tetragonal Mg5La2Sc(100) surface (I4/mmm), 12.5 Å film by GGA-PBEsol (remark: doubtful: the cell's symmetry or starting geometry may have kept it from a lower structure) → surface energy γ 0.92 J/m²
Y4ZnAl3 (P4/mmm), (110) surface, 12.4 Å film by HSE (remark: doubtful: it includes the strain energy of another functional's geometry) → surface energy γ 1.17 J/m²
trigonal CoAu3Al6(11-20) surface (P3m1), 4.2 Å film by BEEF-vdW (remark: doubtful: it includes the strain energy of another functional's geometry) → surface energy γ 1.09 J/m²
paramontroseite vanadium(IV) oxide(100) surface (Pnma), 4.6 Å film by HSE (remark: doubtful: it includes the strain energy of another functional's geometry) → surface energy γ 0.45 J/m²
monoclinic Cd3HgS3Se(010) surface (Cm), 10.4 Å film by vdW-DF2 (remark: doubtful: it includes the strain energy of another functional's geometry) → surface energy γ 0.34 J/m²
tetragonal CaZn2Sn2(100) surface (I4/mmm), 6.7 Å film by GGA-PBEsol → surface energy γ 0.64 J/m²
Sr2PdCuAs2 (P-6m2), (11-20) surface, 4.2 Å film by GGA-PBEsol → surface energy γ 1.00 J/m²
tetragonal ScHfZn2(110) surface (P4/mmm), 9.2 Å film by HSE (remark: doubtful: it includes the strain energy of another functional's geometry) → surface energy γ 1.63 J/m²